Computed values

the reaction Cu(hfac)2* + O* → Cu(CF3C(O)CC(CF3)O)(hfac)* + OH* on Cu(111) (hfac: hexafluoroacetylacetonate) was studied in optB88-vdW//rev-vdW-DF2 (remark: the same calculation in rev-vdW-DF2 missed its lab check), where its activation barrier from the separately adsorbed reactants equals 0.82 eV.
anatase TiO2 co-doped with 2 Sc and 2 Ta on Ti sites per 8 formula units (energetically preferred among sampled configurations, mechanically free) was studied in LDA (remark: the same calculation in r2SCAN+rVV10 missed its lab check; these methods wrongly put other TiO2 phases below rutile), where its energy relative to the rutile phase equals -25.8 meV per formula unit.
Within LAK on r²SCAN geometries, an In atom (neighbours O at 2.03, 2.05, 2.08 and 2.10 Å; nearest metal Zn at 3.00 Å; 5.07 Å from the defect) at an O vacancy (charge +1; the missing O was bonded to 3 Zn; nearest metals Zn at 1.9 Å, Zn at 1.9 Å, Zn at 2.5 Å, Zn at 3.0 Å and Zn at 3.0 Å) in a-In–Ga–Zn–O with cation ratio In:Ga:Zn = 1:1:4 (remark: not checked against measurements; a learned potential made the glass; it may ionize in a larger cell; the isotropic part lacks core polarization; this form is never the stable one in HSE06) is found to have an isotropic ¹¹⁵In hyperfine coupling of 200 MHz, a principal ¹¹⁵In hyperfine value (smallest in size) of 197 MHz, a principal ¹¹⁵In hyperfine value (middle in size) of 197 MHz and a principal ¹¹⁵In hyperfine value (largest in size) of 204 MHz.
S on the Sc site at the Σ5 (210)[001] symmetric tilt grain boundary of L1_2 Al3Sc (boundary loaded with 2.68 solute atoms per nm²) was studied in r2SCAN, where its shortest S-Al distance equals 2.54 Å, its shortest S-Sc distance equals 2.76 Å, its Bader charge of the S solute equals -1.85 e and its expansion normal to the boundary, relative to the clean one equals 0.07 Å.
Within rev-vdW-DF2, the surface reaction MoO(CH3)F3_ads → MoOF3_ads + CH3_ads over Mo(110) is found to have a Mo-C distance in the transition state (breaking bond) of 2.66 Å, a magnitude of the transition state's imaginary frequency (rigid slab) of 68 cm-1, a net Bader charge on the adsorbate in the transition state of -1.95 e and a zero-point correction to the forward barrier of -0.06 eV.
Within HSE06, an interstitially incorporated O2 molecule in underdense amorphous InGaZnO4 (density 5.24 g cm⁻³) (remark: a learned potential made the glass; not checked against measurements, and a related check on crystals missed) is found to have a standard deviation over sites beside voids of the transition level (0/-2) of 0.19 eV, a standard deviation over sites beside voids of the transition level (0/-1) of 0.29 eV and a standard deviation over sites beside voids of the transition level (-1/-2) of 0.30 eV.
Within r²SCAN+rVV10, La,F-codoped polar orthorhombic HfO2 (Pca2₁) with La on 3.12% of cation sites and F on 1.56% of anion sites (fully relaxed, single Hf31LaO63F SQS) (remark: not checked against measurements) is found to have a lattice constant a of 5.245 Å, a lattice constant b of 5.044 Å and a lattice constant c of 5.067 Å.
The As_{Si}-V_{Si} associate in 4H-SiC [#186] (4H polytype, charge -1, spin 1, on the quasi-cubic site of Si and the quasi-cubic site of Si, about C1 symmetry, nucleus: C with 3 Si at 1.83 to 1.84 Å, with the most spin) was studied in r²SCAN on HSE06 geometries (remark: in a test radical the isotropic part was over 25% off the all-electron value), where its isotropic ¹³C hyperfine coupling a equals 82.1 MHz and its axial ¹³C hyperfine coupling b (A∥ = a + 2b) equals 29.5 MHz.
Within B2GP-PLYP-D3(BJ)//ωB97X-D3(BJ), gaseous WO(OH) (name: hydroxooxotungsten) (remark: not checked against measurements) is found to have a vertical ionization energy of 8.66 eV, an adiabatic ionization energy of 7.95 eV and a vertical electron affinity of 1.35 eV.
Within r²SCAN+rVV10//rev-vdW-DF2, the reaction AlH2(acac)* → AlH(acac)* + H* on Al/Ir-terminated IrAl(110) (acac: acetylacetonate) (remark: the same calculation in rev-vdW-DF2 missed its lab check; a bond is so stretched that an adsorbate may be little more than its pieces) is found to have an activation barrier from the adsorbed reactant of 0.18 eV.
A neutral Bi atom on P's site in clean InP(001) with the (2×4) mixed-dimer reconstruction (2.77 nm² supercell) was studied in RPBE//r²SCAN+rVV10 (remark: r2SCAN+rVV10 missed its lab check), where its segregation energy from the seventh atomic layer to the top atomic layer (negative if favourable) equals -1.33 eV, its segregation energy from the seventh atomic layer to the third atomic layer (negative if favourable) equals -0.57 eV and its segregation energy from the seventh atomic layer to the fifth atomic layer (negative if favourable) equals -0.14 eV.
gaseous MnS2 (name: manganese disulfide) was studied in r²SCAN-D4//ωB97X-D3(BJ) (remark: not checked against measurements), where its vertical ionization energy equals 9.05 eV, its adiabatic ionization energy (the cation is rearranged) equals 8.45 eV, its vertical electron affinity equals 3.13 eV, its adiabatic electron affinity equals 3.15 eV and its anion vertical detachment energy equals 3.08 eV.
The band of the N-C stretch of CH2 bonded to C and N (mixed with the rock of CH3 bonded to N; rock of CH3 bonded to C; the 2nd highest in wavenumber of 3 such; 2 modes per cell) at the reacting site after the step Hf(NEtMe)4 → Hf(NEtMe)3* + NEtMe* on bare (0001)-oriented β-Si3N4 surface (1.5 nm² surface cell) was studied in r²SCAN+rVV10 (remark: such values missed their lab check in r2SCAN+rVV10; the product may have lower forms), where its harmonic wavenumber (intensity-weighted mean) equals 880 cm-1 and its harmonic wavenumber with D in place of H equals 735 cm-1.
A W atom (bonded to 1 O at 2.02 Å and 9 W at 2.59 to 3.29 Å; in the electrode's outer plane) in a stack of monoclinic HfO2(010) between W(110) electrodes was studied in r2SCAN (remark: one small model of the interface), where its Bader charge of W (ground state) equals 0.42 e.
Within r²SCAN+rVV10, Cu/1T-SnS2 monolayer with one upper-face S monovacancy (one Cu atom, no substrate) (at the site where it settles coming from above) is found to have a Bader charge of Cu of 0.42 e, a Hirshfeld moment of Cu of 0.17 μB, a net spin moment of 1 μB, a shortest Cu-S distance of 2.14 Å and a shortest Cu-Sn distance of 2.50 Å.
Si–O bond cleavage in Si(OSiH3)F2-OSiH3 (SiO2 cluster model) by HF2⁻ and NH4⁺ in aqueous solution (associative reaction path, 1 M etchant as a preformed complex, 3 added explicit waters) was studied in ωB97M-V/C-PCM//B3LYP-D4 (remark: this method missed its lab check), where its Gibbs energy of the reactant complex relative to the separated reactants (25 °C) equals 26.4 kJ/mol, its Gibbs energy of the first transition state relative to the separated reactants (Si-F forms, 25 °C) equals 38.9 kJ/mol, its Gibbs energy of the first intermediate relative to the separated reactants (adduct, 25 °C) equals 10.2 kJ/mol, its Gibbs energy of the second transition state relative to the separated reactants (Si-F forms and 3 H transfers, 25 °C) equals 41.4 kJ/mol, its Gibbs energy of the second intermediate relative to the separated reactants (adduct, 25 °C) equals 5.8 kJ/mol and its Gibbs energy of the third transition state relative to the separated reactants (Si-O breaks, 25 °C) equals 17.6 kJ/mol.
Within r²SCAN+rVV10, NiCp2 adsorbed on bare α-Al2O3(0001) (coverage 0.73 per nm², intact) (remark: not checked against measurements; partly dissociated, with a bond stretched by over 18%) is found to have an adsorption energy (negative if bound) of -2.17 eV.
Within LAK on r²SCAN geometries, an O atom (bonded to 2 In and 2 Ga at 1.83 to 2.27 Å) in amorphous In-Ga oxide (In:Ga = 1:2) (defect-free, quenched sample 1) (remark: such values missed their lab check; a learned potential made the glass) is found to have a quadrupole coupling C_Q of ¹⁷O of -1.52 MHz.
Within r2SCAN, ZnO [#186] (wurtzite-type, sheared along [2-1-10] on (0001) with the remaining stresses relaxed to zero) is found to have a strain energy (at 21% shear strain) of 57.5 meV/atom, a strain energy (at 24.5% shear strain) of 75.9 meV/atom, a strain energy (at 26.7% shear strain) of 87.9 meV/atom, a strain energy (at 28% shear strain) of 95.0 meV/atom, a strain energy (at 29.8% shear strain) of 104.6 meV/atom and a strain energy (at 31.5% shear strain) of 113.9 meV/atom.
Within r²SCAN+rVV10, atomic O adsorbed on a free monolayer of MoS2 (coverage 0.72 per nm²) is found to have a deformation energy of the surface of 0.07 eV, an interaction energy of the deformed adsorbate and surface of -3.47 eV, a nonlocal dispersion term of the adsorption energy of -0.08 eV, a zero-point energy change on adsorption of 0.08 eV and a highest harmonic wavenumber of the adsorbate of 1161 cm-1.
wurtzite Al0.83Sc0.17N doped with 12.5% In on the cation sites (σ = 0, monodomain, single SQS configuration, Al34Sc8In6N48) was studied in r2SCAN (remark: the same calculation in r2SCAN+rVV10 missed its lab check), where its piezoelectric constant d33 equals 9.4 pm/V, its piezoelectric constant d31 equals -3.8 pm/V, its piezoelectric constant d15 equals -3.2 pm/V and its piezoelectric constant d33,f of a clamped film (along c) equals 6.16 pm/V.
Within HSE06, a single N-for-O substitution in an amorphous oxide with cation composition In:Ga:Zn = 5:1:3 (parent site O, CN = 3: Ga (1.85 Å), Zn (1.94 Å), Zn (1.95 Å)) (remark: a learned potential made the glass; not checked against measurements, and a related check on crystals missed; one site in one model) is found to have a reaction energy of filling the O vacancy (negative if favourable) (from ½N2, charge 0 when empty and -1 when filled, Fermi level at the conduction band minimum) of -0.37 eV and a reaction energy of filling the O vacancy (negative if favourable) (from ½N2, charge +2 when empty and -1 when filled, Fermi level at the conduction band minimum) of -0.12 eV.
Within r²SCAN with HSE06 band edges, a Hf_{Zr} center in t-ZrO2 (Δμi = 0 for all elements, relative to the elemental phases) (remark: not checked against measurements) is found to have a formation energy with Fermi level in mid gap of -0.10 eV and a most stable charge with Fermi level in mid gap of 0.00 e.
A Zn atom (neighbours O at 1.95, 1.97 and 2.15 Å; H at 1.61 Å; nearest metal Zn at 2.68 Å; 1.61 Å from the defect) at interstitial H (charge -1; as H on metal; nearest metals Zn at 1.6 Å, Zn at 1.7 Å, Zn at 2.7 Å, Zn at 2.8 Å and In at 2.8 Å) in indium zinc oxide (amorphous, 1 In per 5 Zn) was studied in HSE06 ΔSCF on r²SCAN geometries (remark: not checked against measurements; a learned potential made the glass; usually not the lowest form at this charge; without the cell's charged background, about 0.2 eV higher per unit of positive charge), where its core-level Zn 2p binding-energy shift (relative to its element's mean in the defect-free film) equals 0.13 eV.